DFT results

According to RPBE on r2SCAN+rVV10 geometries, single Ni atom on freestanding pristine monolayer 1T-ZrS2 (remark: the same calculation in r2SCAN+rVV10 missed its lab check) has a binding energy (at its deepest site, against the free atom, positive if bound) of 3.96 eV and an energy relative to the free atom (at the transition state for passing through) of -1.61 eV.
According to hybrid DFT (HSE06), Pd on N's site in free-standing monolayer h-BN (remark: such sites, shapes and spins missed their lab check) has a net spin moment (charge -1) of 0.0 μB, a distance from the Pd atom to its nearest neighbour, B (charge -1) of 2.06 Å and a Bader charge of the Pd atom (charge -1) of -0.85 e.
According to CCSD(T)//ωB97X-D3(BJ), the gas-phase dissociative ionization e⁻ + BMeBr → BBr⁺ + CH3 + 2 e⁻ (remark: not checked against measurements) has a thermochemical threshold energy at 0 K of 12.42 eV.
At the DFT (r2SCAN) level, ZrO2 (P42/nmc, #137) (tetragonal structure, in shear on (010) along [100], other stresses relaxed) (remark: past the first instability in r2SCAN) shows a distance between the Zr-O neighbours that the load stretches most (at 10.5% shear strain) of 2.463 Å, a distance between the Zr-O neighbours that the load stretches most (at 14% shear strain) of 2.516 Å, a distance between the Zr-O neighbours that the load stretches most (at 17.5% shear strain) of 2.601 Å, a distance between the Zr-O neighbours that the load stretches most (at 19.5% shear strain) of 2.683 Å, a distance between the Zr-O neighbours that the load stretches most (at 21% shear strain) of 2.761 Å and a distance between the Zr-O neighbours that the load stretches most (at 21.9% shear strain) of 2.828 Å.
At the transition-state theory on ωB97M-V//r2SCAN+rVV10 level, the reaction O-H* + WF6 → O-WF5* + HF at a full inhibitor layer of acetic acid (bound by AcOH + OH* → C2H3O2* + H2O; 3.4 per nm²), less one molecule per cell, on a-SiO2 slab with 4.1 surface OH per nm² (A = 1.45 nm², P = 10 Pa) (remark: not checked against measurements; one patch of a glass that a learned potential made; the slab has a lower form; with estimated vibrations) shows a log10 of the net rate per site in s⁻¹, ignoring competing reactions (250 °C) of -4.8, a log10 of the net rate per site in s⁻¹, ignoring competing reactions (400 °C) of -3.7 and a log10 of the net rate per site in s⁻¹, ignoring competing reactions (550 °C) of -3.0.
At the HSE06 on r2SCAN geometries level, an In atom (bonded to 6 O; 3.46 Å from the defect) at interstitial H (charge +1; as a hydroxyl; nearest metals Ga at 2.4 Å, Ga at 2.5 Å, In at 2.7 Å, Ga at 2.8 Å and In at 3.5 Å) in amorphous InGaZnO4 of low density (5.53 g/cm³) (remark: such values missed their lab check, which had only other elements; a learned potential made the glass; the sign means little, as η is near 1) shows a quadrupole coupling C_Q of ¹¹⁵In of -149 MHz.
At the B2GP-PLYP-D3(BJ)//ωB97X-D3(BJ) level, the gas-phase dissociative electron attachment e⁻ + Ru(allyl)(CO)2 → Ru(CO)2⁻ + allyl (remark: not checked against measurements) shows a thermochemical threshold energy at 0 K of 1.71 eV.
At the RPBE on rescaled rev-vdW-DF2 geometries level, a single Ta_Si defect 4.4 Å beneath the Si-terminated (111) surface of C54-TiSi2 (c > b > a cell setting) (remark: the same calculation in rev-vdW-DF2 missed its lab check on pure metals; the clean surface is partly reconstructed) shows a substitution energy (Ta taken from solid Ta, Si returned to solid Si) of 1.49 eV.
According to scalar-relativistic ωB97M-V, a pair of neutral Ne and Pd atoms in vacuum (b = 0 trajectory on the lowest electronic state found, as a function of relative translational energy) (remark: not checked against measurements) has a distance of closest approach (at 1000 eV) of 0.4847 Å and a distance of closest approach (at 3000 eV) of 0.3178 Å.
At the DFT (r2SCAN) level, a Zn atom (bonded to 4 O; 3.58 Å from the defect) at interstitial H (charge +1; as a hydroxyl; nearest metals Zn at 2.3 Å, Zn at 2.4 Å, In at 2.6 Å, In at 2.6 Å and In at 2.8 Å) in amorphous In-Ga-Zn oxide (In:Ga:Zn = 3:1:2) (remark: not checked against measurements; a learned potential made the glass; without the cell's charged background, about 0.2 eV higher per unit of positive charge; with the core hole its sign may differ) shows an initial-state Zn 1s binding-energy shift (relative to its element's mean in the defect-free film) of 0.09 eV and an initial-state Zn 1s binding-energy shift (relative to the same atom without the defect) of -0.17 eV.
According to r2SCAN with semicore states, the 90 O atoms in amorphous Ga-Zn oxide (Ga:Zn = 1:1) (defect-free, quenched sample 2) (remark: such values missed their lab check; a learned potential made the glass) has a mean size of the quadrupole coupling C_Q of ¹⁷O (over all) of 4.24 MHz, a mean size of the quadrupole coupling C_Q of ¹⁷O (over the 59 bonded to 3 metals) of 4.94 MHz and a mean size of the quadrupole coupling C_Q of ¹⁷O (over the 31 bonded to 4 metals) of 2.91 MHz.
At the ωB97M-V//ωB97X-D3(BJ) level, the gas-phase dissociation Co(OAc)2⁺ → Co(OAc) + OAc⁺ (rearranged) (remark: not checked against measurements) shows a dissociation energy at 0 K of 3.64 eV.